Calculated properties

perovskite-type PbTiO3 in which zirconium replaces 1 of the titanium atoms in 8 formula units, under stress-free conditions | LDA (remark: not checked against measurements; functionals give different forms of the perovskite cell) | total energy minus the combined energy of 0.875 PbTiO3 and 0.125 PbZrO3, each in the perovskite structure: 26.4 meV per formula unit